formula & space group & case & method & remark & isotropic ¹¹B hyperfine coupling a [MHz] & axial ¹¹B hyperfine coupling b (A∥ = a + 2b) [MHz] \\
\hline
boron nitride & No. 216 & complex formed by oxygen on the nitrogen site and a missing nitrogen atom, charge +1, spin 1/2, about Cs symmetry, nucleus: B with 4 N at 1.54 to 1.57 Å, 3.92 Å from the atom with the most spin, mean of 2 alike & HSE06 & this charge is never the stable one; in a test radical the isotropic part was over 25% off the all-electron value & 6.66 & 1.32 \\